Simulation summary

Compound, Case, Functional, Remark, Result
a-HfO₂ slab with 6.7 surface OH per nm², "reaction O-H* + hexyne → O-(hexyne·H)* (hexyne = 3-hexyne), 1.19 nm² periodic slab model", r2SCAN+rVV10, one patch of a glass that a learned potential made, minimum possible magnitude of the transition state's imaginary frequency 202 cm^-1; zero-point energy correction to the transition-state energy relative to the separated reactants 0.04 eV
amorphous SiO₂ with a surface F coverage of 4.1 nm⁻², "etch step (*O)2SiF2 + CHF3(g) → (*O)SiF3 + *OCHF2 (CHF3 breaking the Si-O back bond), site: Si, initial bonds: F 1.56 Å, F 1.58 Å, O 1.60 Å, O 1.61 Å, bond broken: 1.61 Å, cell area: 1.45 nm²", r2SCAN+rVV10, "one patch of a glass that a learned potential made; one site of one small amorphous model; the surface is metastable, as it has a lower form; so low a frequency is only rough", lower-bound value of the transition structure's imaginary frequency 175 cm^-1
a-TiO₂ slab with 4.1 surface OH per nm², "reaction O-H* + Hf(MeCp)2Me2 → O-Hf(MeCp)Me2* + MeCpH (Hf(MeCp)2Me2 = dimethylbis(methylcyclopentadienyl)hafnium), 1.46 nm² periodic slab model", r2SCAN+rVV10, one patch of a glass that a learned potential made, minimum possible magnitude of the transition state's imaginary frequency 1045 cm^-1
H-covered Si(001)-2×1 with unrebonded SB steps, "reaction Si2H6(g) + H* → SiH3* + SiH4(g) (exchange with a surface group; the molecule's Si atom gives one of its own H atoms to the leaving group, and takes the surface's) at a surface Si atom at a step's edge, 4.73 nm² cell", r2SCAN+rVV10, -, lower bound on the imaginary mode frequency at the first-order saddle point 54 cm^-1
a-InGaZnO₄ slab with 6.9 surface OH per nm², "reaction O-H* + MoO2Cl2 → O-MoOCl2(OH)*, 1.16 nm² periodic slab model", r2SCAN+rVV10, one patch of a glass that a learned potential made; the slab has a lower form, minimum possible magnitude of the transition state's imaginary frequency 611 cm^-1
Cl-terminated Si₀.₅Ge₀.₅(100)-(2×1) with one Cl per dimer atom, "etch step (*Ge)SiCl3 → *GeCl + SiCl2(g) (SiCl2 leaving; once the site has reacted with 2 Cl2), at the Si that starts bonded to Cl at 2.07, Cl at 2.07, Cl at 2.08, Cl at 2.69 and Ge at 2.55 Å, whose 2.07 Å bond breaks, whose 2.55 Å bond breaks, 1.22 nm² cell", r2SCAN+rVV10, includes the strain of a crowded layer; one random arrangement of the alloy; so low a frequency is only rough, lower-bound value of the transition structure's imaginary frequency 49 cm^-1
"H-covered pseudomorphic Si₀.₇₅Ge₀.₂₅(001)-2×1 with the in-plane lattice of Si, film strain −1.0%", "reaction Si2H6(g) + H* → SiH3* + SiH4(g) (exchange with a surface group; the molecule's Si atom gives one of its own H atoms to the leaving group, and takes the surface's) at a surface Si atom, 2.36 nm² simulation cell", r2SCAN+rVV10, one random arrangement of the alloy, lower bound on the imaginary mode frequency at the first-order saddle point 39 cm^-1
"tetragonal SrTiO₃(001) (clean, TiO₂-terminated)", "etch step *OH + *OH → *O + H2O(g) (H2O forming from OH and a neighbouring OH; once the site has reacted with 2 HBr), in-plane supercell area: 1.21 nm2", r2SCAN+rVV10, -, lower bound for the TS imaginary mode (magnitude) 498 cm^-1
β-Si3N4(0001) with 6.0 NH2 and 6.0 NH per nm², "etch step (*N)2(*NH)Ti(NH2) + HCl(g) → (*N)2(*NH)TiCl + NH3(g) (HCl replacing NH2; Ti in place of the reacting Si atom), 1.50 nm² cell", r2SCAN+rVV10, the saddle covers only a later part of the step; so low a frequency is only rough, lower-bound value of the transition structure's imaginary frequency 69 cm^-1
(111)-oriented germanium in which every top surface atom carries one F atom, "etch step (*Ge)2GeF2 + HF(g) → (*Ge)GeF3 + *GeH (HF breaking the Ge-Ge back bond; once the site has reacted with 1 F2), lateral cell size: 1.25 nm²", r2SCAN+rVV10, an adsorbed atom starts beneath the surface; other bonds change too; so low a frequency is only rough, lower-bound value of the transition structure's imaginary frequency 89 cm^-1
clean (101̄0) facet of GaN, "etch step PF3(g) → F (on 1 Ga) + PF2 (on 1 Ga and 1 N) (PF3 breaking its P-F bond), lateral cell size: 0.99 nm²", r2SCAN+rVV10, the saddle covers only a later part of the step; so low a frequency is only rough, lower-bound value of the transition structure's imaginary frequency 66 cm^-1
"Cu (111), bare", "reaction C3H7Cl2Si* + H2O → C3H8Cl2Si + OH* at a full inhibitor layer of trichloro(propyl)silane (bound by Si(nPr)Cl3 → SiC3H7Cl2* + Cl*; 2.0 per nm²), 1.48 nm² periodic slab model", r2SCAN+rVV10, -, minimum possible magnitude of the transition state's imaginary frequency 1053 cm^-1; zero-point energy correction to the transition-state energy relative to the separated reactants -0.09 eV